Calculated properties

* rocksalt PuS: rVV10 net magnetic moment 2.86 μB/atom
* trigonal CoBr₂ [P3̄m1]: HSE06 net magnetic moment 1.00 μB/atom
* Fe3Pd5 [P4/mmm], (110) surface, 5.7 Å film: PBEsol net magnetic moment 1.39 μB/atom
* Fe2Ir [C2/m], (110) surface, 5.3 Å film: HSE06 net magnetic moment 2.53 μB/atom
* orthorhombic Y₂Co₂Ga (100) [Cmmm], film thickness 5.6 Å: r2SCAN net magnetic moment 0.45 μB/atom
* tetragonal MnCo₅ (101) [P4/mmm], film thickness 7.1 Å: LDA (remark: doubtful) net magnetic moment 1.23 μB/atom
* tetragonal MnCo₄Ni₄ [I4/mmm]: PBEsol net magnetic moment 1.30 μB/atom
* Ni10Au2InCo3 [Pmmm]: PBEsol net magnetic moment 0.65 μB/atom
* CoRuCu10 [Cm]: HSE12 net magnetic moment 0.28 μB/atom
* tetragonal WFe₅Al₄ (101) [P4/mmm], film thickness 5.6 Å: HSE06 net magnetic moment 0.81 μB/atom
* monoclinic Co₂Pd₂Ni₅ (100) [C2/m], film thickness 15.4 Å: HSE06 net magnetic moment 1.03 μB/atom
* NpCl3 [P63/m]: HSEsol net magnetic moment 1.00 μB/atom